Calculations on UCo5Si3 (space group P4/mmm, tetragonal) ((001) biaxial strain, ε = +1.5%) with HSE06 yield a density of states within about 0.2 eV of the Fermi energy of 0.317 states/eV per atom, a degree of spin polarisation around EF of 2.18 % and a largest local magnetic moment (spin contribution) of 2.042 μB.
Calculations on ZrIrSi (space group P-62m, hexagonal) with MS2 yield a density of states within about 0.2 eV of the Fermi energy of 0.467 states/eV per atom.
With HSE06, we obtain for TiPdGe (space group P-62m) (-1% uniaxial strain along [1-100]) a density of states within about 0.2 eV of the Fermi energy of 0.228 states/eV per atom, an E(ε) − E(0) of 0.931 meV atom⁻¹ and a tension-positive uniaxial stress of -1.816 GPa.
With vdW-DF-C09, we obtain for Zr2I4BrCl (space group Pm, monoclinic) (6 GPa) a density of states within about 0.2 eV of the Fermi energy of 0.360 states/eV per atom.
With HSE06, we obtain for In3Cu2Co2Sb3 (space group P3m1, trigonal) a density of states within about 0.2 eV of the Fermi energy of 0.341 states/eV per atom.
With PBEsol, we obtain for Ti2PSn (space group P63/mmc) a density of states within about 0.2 eV of the Fermi energy of 0.800 states/eV per atom.
With PBEsol, we obtain for Cu4Rh (space group I4/m, tetragonal) a density of states within about 0.2 eV of the Fermi energy of 0.488 states/eV per atom.
With HSE06, we obtain for La2Pd4Al3Si (space group P-4m2, tetragonal) ((100) biaxial strain, ε = +2.4%) a density of states within about 0.2 eV of the Fermi energy of 0.489 states/eV per atom, an E(ε) − E(0) of 9.639 meV atom⁻¹ and an avg. in-plane stress (+ = tension) of 3.593 GPa.
With BLYP, we obtain for Nb2MoN3 (space group I4/mmm, tetragonal) a density of states within about 0.2 eV of the Fermi energy of 0.569 states/eV per atom.
Calculations on Ru3Co4Ni (space group Pm, monoclinic) with PBEsol yield a density of states within about 0.2 eV of the Fermi energy of 1.365 states/eV per atom, a degree of spin polarisation around EF of -19.60 % and a largest local magnetic moment (spin contribution) of 1.435 μB.
With AM05, we obtain for SrIrCo (space group Imma, orthorhombic) a density of states within about 0.2 eV of the Fermi energy of 1.321 states/eV per atom, a degree of spin polarisation around EF of -68.71 % and a largest local magnetic moment (spin contribution) of 1.491 μB.
Calculations on Zr4GaSi (space group I422, tetragonal) (6 GPa) with r²SCAN+SOC yield a density of states within about 0.2 eV of the Fermi energy of 0.665 states/eV per atom.